Ir (Fm-3m), randomly distributed Ag_Ir substitutional defects, 2.9 for every 100 atomic sites of the perfect crystal / PBEsol / shortest distance from Ag to the nearest Ag 2.69 Å / shortest distance from Ag to the nearest Ir 2.70 Å / shortest distance from Ir to the nearest Ir 2.63 Å
Cu (Fm-3m), vacancy-assisted Cd migration, substituting for Cu, as a complex with a vacant Cu site / r²SCAN (remark: this method missed its lab check on differences between solutes) / activation energy of diffusion with equilibrium vacancies 1.71 eV / activation energy of diffusion at a fixed vacancy concentration 0.55 eV
the reaction Ta(CH3O)5(g) + 9/2 Al(CH3)3(g) → Al3Ta(s) + 3/2 Al(CH3O)(CH3)2(g) + 7/2 CO(g) + 21/2 CH4(g) / optB88-vdW//rev-vdW-DF2 (remark: this method missed its lab check, putting depositions too far uphill) / electronic reaction energy 0.34 eV / reaction free energy with each gas at 1 bar (200 °C) -5.24 eV / reaction free energy with each gas at 1 bar (300 °C) -6.32 eV / reaction free energy with each gas at 1 bar (400 °C) -7.37 eV
Mo(C6H6)2(g) + 12 HCOOH(g) → Mo(s) + 24 CO(g) + 18 H2(g) / r2SCAN+rVV10//rev-vdW-DF2 (remark: this method missed its lab check, putting depositions too far uphill) / electronic reaction energy 30.66 eV / reaction free energy with each gas at 1 bar (200 °C) 6.40 eV / reaction free energy with each gas at 1 bar (300 °C) 2.33 eV / reaction free energy with each gas at 1 bar (400 °C) -1.76 eV
OH-terminated α-cristobalite SiO2(101) with 4.9 single Si-OH groups per nm², band of the Ge-O stretch of O bonded to Ge and Hf (mixed with the Hf-O stretch of O bonded to Ge and Hf; one mode per cell) at the reacting site after the step Ge-O-H* + HfCl4 → Ge-O-HfCl3* + HCl (earlier: GeCl4 binds at O-H and loses Cl as HCl, then H2O replaces the grafted group's Cl with OH, releasing HCl (three times)), cell area 1.6 nm² / PBEsol (remark: such values missed their lab check in r2SCAN+rVV10; the product may have lower forms) / harmonic wavenumber 832 cm-1
the aqueous cleavage of the Si-N bond of SiF3-NHSi(OH)3 (a cluster model of silicon nitride) by H3PO4, 3 further explicit waters, etchant at 1 mol/L, associative path / LC-ωPBE-D3(BJ)/SMD//B3LYP-D4 (remark: this method missed its lab check) / Gibbs energy of the fourth transition state relative to the separated reactants (H transfer, 25 °C) -27.3 kJ/mol / Gibbs energy of the fourth intermediate relative to the separated reactants (adduct, 25 °C) -26.3 kJ/mol / Gibbs energy of the fifth transition state relative to the separated reactants (Si-N breaks, 25 °C) 3.5 kJ/mol / Gibbs energy of the product complex relative to the separated reactants (25 °C) -40.7 kJ/mol
atomic S adsorbate on the Al-terminated NiAl (100) facet, 1.5 S/nm², most stable site / r2SCAN+rVV10 on rescaled rev-vdW-DF2 geometries (remark: the same calculation in rev-vdW-DF2 missed its lab check on pure metals; the clean slab may be magnetic) / adsorption energy (S taken from gaseous H2S minus H2, negative if exothermic) -2.41 eV
bare Rh(111), ordered monolayer of the alcohol C18H38O (R-OH → RO* + ½ H2, R = octadecyl), 5.36 molecules per nm², 1 per cell / BEEF-vdW on rev-vdW-DF2 geometries (remark: not checked against measurements) / reaction energy per molecule (from the uncoated surface and the gas, negative if favourable) -1.19 eV / work function of the uncoated surface 5.37 eV
isolated Sn adatom on the bare MgO(100) surface / r2SCAN+rVV10 / distance to the nearest O atom (at the easiest hop's saddle) 2.60 Å / height above the clean surface's outermost atom (at the easiest hop's saddle) 2.25 Å / Bader charge (at the easiest hop's saddle) -0.13 e / magnitude of its Hirshfeld spin moment (at the easiest hop's saddle) 0.00 μB
rutile SnO2, Pd atom occupying a Sn lattice site (Pd_{Sn}), ground-state configuration in each charge state / HSE06 (remark: the supercell may bias an open shell's anisotropy; not checked against measurements) / change in formation energy at a hydrostatic volume change of -1.5% (charge +1, Fermi level at the valence band top) -87 meV / change in formation energy at a hydrostatic volume change of +1.5% (charge +1, Fermi level at the valence band top) 78 meV / change in formation energy at -2% biaxial strain in the (001) plane (charge +1, Fermi level at the valence band top) -235 meV / change in formation energy at +2% biaxial strain in the (001) plane (charge +1, Fermi level at the valence band top) 186 meV / change in formation energy at -1% strain under uniaxial stress along [100] (charge +1, Fermi level at the valence band top) -25 meV / change in formation energy at +1% strain under uniaxial stress along [100] (charge +1, Fermi level at the valence band top) 18 meV
pristine tantalum (110) substrate, surface Ta atom (bonded to H and 10 Ta, and to C of the adsorbate; level with the adsorbate-free surface's top heavy atom; one of 3 alike) beside the adsorbed product of the step AlMe2* → AlMe* + Me* (earlier: AlMe3 monomer dissociates at its bond to Me), areal coverage of 0.81 per square nanometer / PBEsol ΔSCF on r2SCAN+rVV10 geometries (remark: its lab check passed, but had no case like this; the product may have lower forms) / core-level Ta 4f7/2 binding energy (from the Fermi level, calibrated to one measured line) 22.01 eV / core-level Ta 4f7/2 binding-energy shift (relative to the substrate's own line) 0.44 eV
Nb2N (P-31m), vacancy-assisted Ga migration, substituting for Nb, as a complex with a vacant Nb site / RPBE on r2SCAN geometries (remark: not checked against measurements; activation energies built on it missed their lab check) / migration barrier (within the (001) plane) 3.04 eV / upper bound on the migration barrier (in all three dimensions) 3.44 eV / top of the highest hop in which the guest moves (above the lowest guest-vacancy pair) 0.50 eV